DFT results

When TiZrGe in Cmcm, no. 63 ((001) biaxial strain, ε = -2.4%) is calculated with GGA-PBEsol, the Fermi-level density of states is 1.218 states/eV per atom, the strain-induced change in total energy is 18.69 meV per atom and the average in-plane stress (tensile positive) is -7.128 GPa.

We ran GGA-PBEsol on Ga3AlP4 in Amm2 (at 4.5 GPa) and found that its maximum first-shell bond length around phosphorus is 2.325 Å and its relative change in volume ΔV/V0 is -4.639 %.

We ran r2SCAN meta-GGA on MgNiMn₃O₈ in R3̄m, no. 166 and found that its largest local spin magnetic moment μ_spin is 2.970 Bohr magnetons.

When CdMnO₂ in R3̄m, no. 166 ((0001) biaxial strain, ε = +1.2%) is calculated with r2SCAN meta-GGA, the largest local spin magnetic moment μ_spin is 4.517 Bohr magnetons.

We ran GGA-PBEsol on LaCu₂Si₂ in I4/mmm, no. 139 and found that its c-axis resistivity–mean free path product is 14.42 10⁻¹⁶ Ω m².

When LiZnPO₄ in I4̄, no. 82 is calculated with HSE06@PBE, the computed electronic band gap is 6.18 eV.

When TaSnS₄ in P6̄m2, no. 187 is calculated with optB88-vdW, the DOS within ~0.2 eV of EF is 0.551 states/eV per atom.

When InAl₂ in P3̄m1, no. 164 is calculated with GGA-PBEsol, the DOS within ~0.2 eV of EF is 0.429 states/eV per atom, the Fermi velocity averaged over the Fermi surface is 13.61 10⁵ m/s, the elastic modulus C11 is 82.88 GPa, the elastic modulus C12 is 49.26 GPa, the elastic modulus C13 is 40.04 GPa and the elastic modulus C33 is 78.90 GPa.

We ran PBE+U on CsK₂MnF₆ in I4/mmm, no. 139 and found that its E_f is -2.89 eV atom⁻¹.

When GeSi₂O₆ in C222, no. 21 (P = 2 GPa) is calculated with rigid-ion Morse (force field), the average volume per atom is 14.7 Å³/atom.

We ran MACE-MPA-0 (machine-learned potential) on MgIr₄O₈ in R3m, no. 160 and found that its elastic modulus C11 is 142.9 GPa, its elastic modulus C12 is 122.2 GPa, its elastic modulus C13 is 85.12 GPa, its elastic modulus C33 is 147.4 GPa and its elastic modulus C44 is -0.36 GPa.

When Fe₅ZnO₈ in F4̄3m, no. 216 is calculated with GGA-PBE (remark: doubtful), the DOS within ~0.4 eV of EF is 0.510 states/eV per atom and the spin polarization near the Fermi level is -41.32 %.

We ran optB88-vdW on LiSr₄Mg in I422, no. 97 ((100) biaxial strain, ε = -1.5%) and found that its DOS within ~0.2 eV of EF is 1.010 states/eV per atom.

When orthorhombic MgGeN₂ in Pna2₁, no. 33 (+3% (001) biaxial strain, out-of-plane dimension fixed) is calculated with vdW-DF-cx, the me* is 0.22 m0.

When InAs in C2/m, no. 12 is calculated with DFT-LDA, the DOS within ~0.2 eV of EF is 0.507 states/eV per atom and the Fermi velocity averaged over the Fermi surface is 10.77 10⁵ m/s.

When PbSiC₂ in R3m, no. 160 ((0001) biaxial strain, ε = -2%) is calculated with CHGNet 0.3.0+D3(BJ) (machine-learned potential), the strain-induced change in total energy is 8.338 meV per atom and the average in-plane stress (tensile positive) is -5.654 GPa.

When 1T-SnSe₂ ([11̄00] axis strained uniaxially by +3%) is calculated with PBE+D3, the min. optical phonon freq. at Γ (imag. as negative) is 117.4 1/cm.

When MoTi in Pm3̄m, no. 221 is calculated with GGA-PBEsol (remark: doubtful), the S-wave velocity of the polycrystalline material is 1.456 km/s and the θD^el is 199.2 K.

When Au₂AgSn in Amm2, no. 38 ([001] axis strained uniaxially by +4.5%) is calculated with PW91, the DOS within ~0.2 eV of EF is 0.282 states/eV per atom.

We ran PET-OMat-S (machine-learned potential) on Nb₂AsP in Pc, no. 7 and found that its average volume per atom is 17.0 Å³/atom.

When rock-salt InN in Fm3̄m, no. 225 ([001] axis strained uniaxially by +1.5%) is calculated with MACE-MPA-0 (machine-learned potential), the strain-induced change in total energy is 1.713 meV per atom and the stress along the uniaxial loading direction (positive for tension) is 2.766 GPa.

When a sheet of WMoS4 (+1% uniaxial strain in its plane, at right angles to a shortest lattice vector) is calculated with GGA-PBEsol, the in-plane lateral strain is -0.141 %.

We ran PET-OMat-S (machine-learned potential) on InAlN2 in P3m1 (-4.5% uniaxial strain along [0001]) and found that its average volume per atom is 13.0 Å³/atom.

When WCu in R3̄m, no. 166 (fixed TiCu cell) is calculated with LDA (VWN), the DOS within ~0.2 eV of EF is 0.602 states/eV per atom and the Fermi velocity averaged over the Fermi surface is 5.875 10⁵ m/s.

When Ca₂ZrHfO₆ in P4mm, no. 99 is calculated with WC, the me* is 0.66 m0.

We ran GGA-PBE on GaAl₂N₃ in Cm, no. 8 ((001) biaxial strain, ε = +1.2%) and found that its me* is 0.25 m0.

We ran rigid-ion Morse (force field) on ZrTiGe₄O₁₂ in C2, no. 5 (shear strain of +3.6% between the [001] and [010] directions) and found that its strain-induced change in total energy is 3.320 meV per atom and its shear stress σs is 2.183 GPa.

When ZrGe₃O₈ in P2/m, no. 10 is calculated with GGA-PBEsol, the E_f is -2.16 eV atom⁻¹.

When HfVO₄ in I4̄m2, no. 119 (input structure in space group I4̄m2) is calculated with CHGNet 0.3.0 (machine-learned potential), the average volume per atom is 12.9 Å³/atom.

When LaRh₂InSn in I4mm, no. 107 is calculated with GGA-PBEsol, the E_f is -0.58 eV atom⁻¹.

We ran GGA-PBE on LiO in P4₂/mmc, no. 131 (remark: doubtful: it includes the strain energy of another functional's geometry) and found that its E_f is -1.12 eV atom⁻¹. As measured, Li2O2 (P63/mmc) has a formation enthalpy of -634.3 kJ/mol (298.15 K).

When NdAgNi₆O₈ in R3̄, no. 148 is calculated with PBE+U, the E_f is -1.17 eV atom⁻¹.